Simulation summary

- C14H18O6 (space group P-1, #2): r2SCAN+rVV10 gap slope with pressure -75.9 meV/GPa, calculated gap slope with log volume 1.10 eV, calculated least direct gap slope with log volume 1.03 eV, hydrostatic bulk modulus 14.5 GPa
- Ca2AlNbO6 (space group I4/m, #87): r2SCAN meta-GGA gap slope with pressure 16.2 meV/GPa, calculated gap slope with log volume -3.02 eV, calculated least direct gap slope with log volume -3.15 eV, hydrostatic bulk modulus 186 GPa